DFT results

rev-vdW-DF2 run on clean Si(001)-(2×1) surface, band of the antisymmetric C-H stretch of CH3 bonded to Si (2 modes per cell) at the reacting site after the step SiH3CH3(g) → SiH2CH3* + H* (at neighbouring atoms of two dimers in one row (bare Ge and bare Ge)), 2.4 nm² cell (remark: the product may have lower forms) finished: average length of the stretching bonds = 1.103 Å
GGA-PBEsol run on SiO2(101) (α-cristobalite, 4.9 single silanols/nm²), band of the Si-O stretch of OH bonded to Hf and Si (mixed with the motion of the slab's own bonds; one mode per cell) at the reacting site after the step O-H* + Hf(OMe)4 → O-Hf(OMe)3* + MeOH, 1.6 nm² cell (remark: the product may have lower forms) finished: average length of the stretching bonds = 1.672 Å